Simulation summary

- CdSe:Al (wurtzite, P6₃mc) with Al replacing 2.78% of the Cd atoms (4.9×10²⁰ cm⁻³), neutral dopants in a periodic supercell, lattice constants fixed at the undoped r2SCAN+rVV10 values, without SOC: LAK on r2SCAN geometries (remark: not checked against measurements) free-electron density normalized to the dopant density (n/N_dop) 1
- heavily aluminum-doped ZnTe (F-43m, 1.1×10²¹ dopant atoms/cm³ on 6.25% of the zinc sites), neutral dopants in a periodic supercell, lattice constants fixed at the undoped r2SCAN+rVV10 values, without SOC: TASK on r2SCAN geometries (remark: not checked against measurements) free-electron density normalized to the dopant density (n/N_dop) 1
- InGaZnO4 (R3m) containing 1.4×10²¹ cm⁻³ of Ge_Zn defects (11.1% of Zn sites), layered Ga/Zn ordering, periodically repeated neutral impurities of C_s symmetry, r2SCAN lattice of the pure host crystal, spin-orbit coupling not included: TASK on r2SCAN geometries (remark: not checked against measurements) free-electron density normalized to the dopant density (n/N_dop) 2
- heavily selenium-doped AlSb (F-43m, 1.1×10²¹ dopant atoms/cm³ on 6.25% of the antimony sites), neutral dopants in a periodic supercell, lattice constants fixed at the undoped r2SCAN+rVV10 values, without SOC: LAK on r2SCAN geometries (remark: not checked against measurements; one dopant per cell can't show mixed charge states) free-electron density normalized to the dopant density (n/N_dop) 1
- S-doped InN (P63mc, 6.25% of N sites substituted, 2.0×10²¹ cm⁻³), periodically repeated neutral dopants, lattice constants fixed at the undoped r2SCAN values, no SOC: DFT (r2SCAN) (remark: not checked against measurements) free-electron density normalized to the dopant density (n/N_dop) 1
- fluorine-doped c-SrTiO3 (Pm-3m) (F on 4.17% of O sites, 2.1×10²¹ F atoms per cm³), periodically repeated neutral dopants, lattice constants fixed at the undoped r2SCAN values, no SOC: TASK on r2SCAN geometries (remark: not checked against measurements; forms that distort the whole host were lower) free-electron density normalized to the dopant density (n/N_dop) 1
- BAs:Si (F-43m, N_Si = 5.7×10²⁰ cm⁻³, 1.56% of B sites), periodically repeated neutral dopants, lattice constants fixed at the undoped r2SCAN values, no SOC: HSE06 on r2SCAN geometries (remark: not checked against measurements) free-electron density normalized to the dopant density (n/N_dop) 1, calculated undoped host band gap 1.821 eV
- InGaZnO4 (R3m) with Lu on 11.1% of the Zn sites (1.4×10²¹ cm⁻³), crystal with Ga and Zn in separate layers, periodic array of neutral dopants, at the undoped r2SCAN lattice, no spin-orbit coupling: LAK on r2SCAN geometries (remark: not checked against measurements) free-electron density normalized to the dopant density (n/N_dop) 1